First-principles data

Calculations on CuORb in Cmcm, orthorhombic with DD-r²SCANH with spin-orbit coupling yield a calculated energy gap of 3.21 eV.

With r²SCAN, from the optical spectrum, we obtain for AuBa<sub>2</sub> in Pnma, orthorhombic an intraband plasma frequency of 2.31 eV.

Experimentally, HfOs (Pm-3m) has a formation enthalpy of -93.4 kJ/mol. Calculations on HfOs in Pm-3m with r²SCAN yield a formation enthalpy of -0.77 eV per atom.

Calculations on CdP<sub>4</sub>Sr<sub>2</sub>Zn<sub>3</sub> in Pm, monoclinic with r²SCAN yield a mean effective mass m* of the heavier charge carrier of 0.40 m_e.

With r²SCAN+rVV10, we obtain for potassium germanium bromide (KGeBr<sub>3</sub>) in R-3, rhombohedral a net magnetic moment μ of 0.00 Bohr magnetons per atom.

Calculations on Bi<sub>2</sub>RuZr<sub>6</sub> in P-62m, hexagonal with r²SCAN yield a √⟨v_F²⟩ of 2.90 10⁵ m/s and a largest plasma frequency divided by the smallest of 2.39.

With r²SCAN, we obtain for BaNa<sub>2</sub>Se<sub>4</sub>Si in I-42m, tetragonal a theoretical density of 4.13 g/cc and a cohesive energy (E<sub>coh</sub>) of 3.73 eV per atom.

With r²SCAN+rVV10, we obtain for Ca<sub>2</sub>NNbO<sub>3</sub> in P2<sub>1</sub>2<sub>1</sub>2<sub>1</sub>, orthorhombic a theoretical density of 4.15 g/cc, an energy above the convex hull of competing phases of 15 meV/atom and a cohesive energy (E<sub>coh</sub>) of 6.29 eV per atom.